Simulation summary

Compound & Symmetry & Case & Method & Remark & Result & measured \\
\hline
LiAg2 & P-3m1 & (0001) surface, 6.9 Å film & PBE & - & WF 4.19 eV & - \\
BaCdAsF(1 0 0) surface & P4/nmm & slab thickness = 8.8 Å & LDA & doubtful: it includes the strain energy of another functional's geometry & specific surface energy 0.72 J m-2 & - \\
Na$_{2}$HgO$_{2}$(1 1 0) surface & I4/mmm & slab thickness = 4.9 Å & PBE & - & EA 2.81 eV & - \\
ordered W$_{0.5}$Mo$_{0.5}$S$_{0.5}$Se$_{1.5}$ & P3m1 & neutral V$_\text{Se}$ center (site 2 of 3), vs. pure elements, 24 atoms/cell & r2SCAN+D3(BJ) & - & formation enthalpy 3.15 eV & - \\
ZnSiO$_{3}$ (zinc metasilicate) & R32 & - & MACE-MPA-0 (machine-learned potential) & - & bulk modulus B 205 GPa & ZnSiO3 (ilmenite): bulk modulus = 216 GPa (K' assumed 4, static compression XRD) \\
HfOS (hafnium oxysulfide) & P2$_{1}$3 & (0 0 1) surface, slab thickness = 11.3 Å & CHGNet 0.3.0 (machine-learned potential) & - & specific surface energy 0.84 J m-2 & - \\
dhcp silver(0001) surface & - & slab thickness = 7.0 Å & PBE+D2 & doubtful & density of states within about 0.2 eV of the Fermi energy 0.305 states/eV per atom & - \\
MoRe(10$\bar{1}$0) surface & R$\bar{3}$m & slab thickness = 6.4 Å & PBE & - & WF 4.42 eV & - \\